compound	symmetry	system	theory	remark	result
ordered PtGe0.5Si0.5	Pmc2_1, #26	-	GGA-PBE	-	density of states within about 0.2 eV of the Fermi energy 0.248 states/eV per atom
NaPtInPb (1 1 0)	F-43m, #216	4.9 Å thick	DFT-LDA	-	density of states within about 0.2 eV of the Fermi energy 0.415 states/eV per atom
IrSn4	Ccce	-	RPBE	doubtful	density of states within about 0.2 eV of the Fermi energy 0.429 states/eV per atom
Mo	Im-3m, #229	-	r²SCAN	-	density of states within about 0.2 eV of the Fermi energy 0.571 states/eV per atom; ⟨vF⟩ 8.286 10⁵ m/s
Ca2PtZn (0 1 0)	Amm2, #38	4.2 Å thick	GGA-PBE	-	density of states within about 0.2 eV of the Fermi energy 0.375 states/eV per atom
TaWN2 (11-20)	P3m1, #156	4.5 Å thick	DFT-LDA	-	density of states within about 0.2 eV of the Fermi energy 0.362 states/eV per atom
ReRu3 (0001)	P6_3/mmc, #194	8.6 Å thick	GGA-PBEsol	-	density of states within about 0.2 eV of the Fermi energy 1.197 states/eV per atom
Ni3Sn	P6_3/mmc, #194	-	GGA-PBEsol	doubtful	density of states within about 0.2 eV of the Fermi energy 0.584 states/eV per atom